Simulation summary

GFN1-xTB (tight binding) predicts that an ultrathin sheet of W3S4Se2 (uniaxial ε = -3% along the shortest lattice translation) has a strain energy of 10.39 meV/atom and a uniaxial stress (tension positive) of -3.850 N/m.

MACE-MPA-0 (machine-learned potential) predicts that CdHgSTe (R3m) has an arithmetic mean of the Voigt and Reuss shear moduli of 13.13 GPa, a Hill-averaged Young's modulus of 35.28 GPa, an elastic stiffness constant C11 of 61.09 GPa, an elastic stiffness constant C12 of 29.25 GPa, an elastic stiffness constant C13 of 24.20 GPa and an elastic stiffness constant C33 of 60.66 GPa.